Simulation summary

K substituting for Y (K<sub>Y</sub>) in trigonal FOY was studied in DD-RSH-CAM (remark: this charge state isn't settled), where its r<sub>min</sub>(K–F), charge state q = +4 equals 2.40 angstrom, its displacement of K from the lattice site in charge state +4 equals 0.22 angstrom, its r<sub>min</sub>(K–O), charge state q = +3 equals 2.48 angstrom, its displacement of K from the lattice site in charge state +3 equals 0.17 angstrom, its r<sub>min</sub>(K–F), charge state q = +2 equals 2.48 angstrom and its displacement of K from the lattice site in charge state +2 equals 0.12 angstrom.